{"compound": "titanium", "space_group": "#194", "system": "loosely packed step along the [1-100] direction on the (0001) facet, single-layer height, without reconstruction", "method": "RPBE on rescaled PBEsol geometries", "remark": "the same calculation in r2SCAN+rVV10 missed its lab check", "ratio of step energies (this one's per length to that of the close-packed steps (A and B in turn))": 1.23, "step formation energy per length (extrapolated to an isolated step from terraces 2.9 to 8.0 Å wide) [meV/Å]": 79.8}